Simulation summary

[RPBE//rev-vdW-DF2] splitting of chemisorbed SiH3OH into adsorbed SiH2OH and a hydrogen adatom on Si-terminated Mo3Si(110) (remark: no saddle was found on the path; the top lies below the separated reactants or products): energy of the proposed path's top above the adsorbed reactant = 0.20 eV, energy of the proposed path's top relative to the gas-phase reactant = -0.76 eV